With rev-vdW-DF2, we obtain for a (110)-oriented film of FeTi (about 8 Å thick) a work function φ of 4.65 eV.
Calculations on a (110) slab of tetragonal SiSe2 in #122 (12.1 Å film) with GGA-PBE yield a mean nearest-neighbour (NN) spacing of 2.257 Å, a vertical distance between the film's topmost and bottommost nuclei of 12.59 Å and a minimum atomic pair distance r_min of 2.094 Å.
Calculations on In3AlGa2Zn3O12 in Cm with PW91 yield a calculated band gap of 1.48 eV.
Calculations on the (010) surface of PbGeO4 in Cmmm (13.7 Å film) with r²SCAN yield a conduction band minimum below the vacuum level of 7.53 eV.
Calculations on orthorhombic Ta3CN2 in #38 with GGA-PBE yield an a-axis length of 2.937 Å, a unit cell dimension b of 9.229 Å, a cell length c of 5.219 Å, a mass density of 13.68 g/cm^3, a mean nearest-neighbour (NN) spacing of 2.103 Å and a mean interatomic distance between tantalum and its 3 nearest neighbouring atoms of 2.148 Å.
With GGA-PBEsol, we obtain for Zn_In (site 1 of 3) in monoclinic ordered In0.375Al0.625N in #6 (1 in 6) a calculated largest gap near EF of 1.710 eV and a calculated energy gap between occupied and unoccupied states of 0.000 eV.
Calculations on a (0001) slab of rhombohedral ordered Si0.5Sn0.5 in #166 (6.9 Å film, hydrogen-capped) with DFT-LDA yield a slab thickness between the outermost non-H nuclei of 3.985 Å and a closest contact distance among atoms other than hydrogen of 2.329 Å.
Calculations on neutral N_Br in monoclinic ZnN4H8Br2 in #12 (30-atom cell) with GGA-PBEsol yield a total magnetic moment per cell of 1.999 μB and a largest atomic spin magnetic moment of 1.184 μB.
With GGA-PBE, we obtain for InGa2Al2As5 in Cm a minimum atomic pair distance r_min of 2.471 Å.
With SevenNet-l3i5 (machine-learned potential), we obtain for P_N (site 2 of 3) in rhombohedral ordered Hf0.2Ti0.8N in #166 (1 in 20) a substitution energy E_sub of 2.80 eV.
With GGA-PBEsol, we obtain for neutral Sb_As in tetragonal ordered GaSb0.5As0.5 in #115 (32-atom cell, from the pure elements) an E_f of 0.37 eV.
Calculations on Mg_Li in rhombohedral AlLiPI in #160 (1 in 7) with DFT-LDA yield an a-axis length of 4.224 Å, a cell length c of 19.59 Å, a mean dopant-site bond length (CN = 3) of 2.484 Å and a per-atom volume change ΔV/V0 of 2.842 %.
Calculations on neutral Vac_Pt (4-fold site) in hexagonal Pt2NaSe3 in #186 (24-atom cell, from the pure elements) with PET-OMat-S (machine-learned potential) yield an E_f of 1.63 eV.
With GGA-PBEsol, we obtain for a (010) slab of monoclinic ordered Sr0.5Ca0.5Cd2Sb2 in #12 (4.7 Å film) a mean nearest-neighbour (NN) spacing of 2.891 Å, a vertical distance between the film's topmost and bottommost nuclei of 3.092 Å and a minimum atomic pair distance r_min of 2.810 Å.
Calculations on Ga substituting for Co in Fe2CoNi in P4/mmm (25% Ga) with DFT-LDA yield a mean density of states in a window of roughly ±0.4 eV centred on EF of 1.186 states/eV per atom, a DOS spin polarization near EF of -5.08 %, a total magnetic moment per cell of 23.12 μB and a largest atomic spin magnetic moment of 2.182 μB.
With GGA-PBEsol, we obtain for a two-dimensional crystal of NbAlTe4 an a-axis length of 3.561 Å, a unit cell dimension b of 6.864 Å, a mean nearest-neighbour (NN) spacing of 2.761 Å, a separation of the outermost nuclei along the surface normal of 3.519 Å and a mean interatomic distance between niobium and its 6 nearest neighbouring atoms of 2.784 Å.